Simulation summary

Compound	Space group	System	Functional	Remark	Substitution energy [eV]
molybdenum mononitride	P3m1	substitutional P on the N site, 1-in-18 replacement	LDA	doubtful: it includes the strain energy of another functional's geometry	1.72